Calculated properties

the Mo(N(CH3)2)4/purge/H2/purge sequence for thermal ALD of Mo on Mo(321) (doses: 10 Pa for 2 s then 100 Pa for 10 s, with 5 s purges) was studied in a mean-field microkinetic model on optB88-vdW//rev-vdW-DF2 (worse than guessing on published processes) (remark: this model missed its lab check; every site acts as a step edge in the model; the model has no sink for the precursor's carbon, so any that stays limits growth; saturation is unsure, as dense layers rebuild the surface; no growth of Mo, with solid C favoured; that may be false, as this functional puts deposition too far uphill), where its net growth per cycle (GPC) of Mo at 100 °C equals 0.00 atoms/nm², its net growth per cycle (GPC) of Mo at 200 °C equals 0.00 atoms/nm² and its net growth per cycle (GPC) of Mo at 400 °C equals 0.0068 atoms/nm².
thermally activated (plasma-free) ALD of Mo3Si on Mo3Si(110) with Si termination, exposures in the order MoF6, SiH4, H2 (doses: 10 Pa for 2 s then 100 Pa for 10 s then 100 Pa for 10 s, with 5 s purges) was studied in a mean-field microkinetic model on optB88-vdW//rev-vdW-DF2 (worse than guessing on published processes) (remark: this model missed its lab check; some by-products' volatility is assumed; saturation is unsure, as dense layers rebuild the surface; self-limited growth, off the film's composition; the amount may depend on the film's assumed reach), where its net growth per cycle (GPC) of Mo at 200 °C equals 13 atoms/nm², its net growth per cycle (GPC) of Si at 200 °C equals 26 atoms/nm², its net growth per cycle (GPC) of Mo at 300 °C equals 15 atoms/nm², its net growth per cycle (GPC) of Si at 300 °C equals 30 atoms/nm², its net growth per cycle (GPC) of Mo at 400 °C equals 17 atoms/nm² and its net growth per cycle (GPC) of Si at 400 °C equals 35 atoms/nm².
Within a mean-field microkinetic model on RPBE//rev-vdW-DF2 (worse than guessing on published processes), MoCl4/Si2H6 thermal ALD of MoSi2 (MoCl4 dosed first) on Si-terminated t-MoSi2(112) (t = tetragonal) (doses: 10 Pa for 2 s then 100 Pa for 10 s, with 5 s purges) (remark: this model missed its lab check; some by-products' volatility is assumed; saturation is unsure, as dense layers rebuild the surface; no growth of MoSi2; that may be false, as this functional puts deposition too far uphill) is found to have a net growth per cycle (GPC) of Mo at 300 °C of -0.018 atoms/nm², a net growth per cycle (GPC) of Si at 300 °C of -0.036 atoms/nm², a net growth per cycle (GPC) of Mo at 400 °C of -0.11 atoms/nm² and a net growth per cycle (GPC) of Si at 400 °C of -0.23 atoms/nm².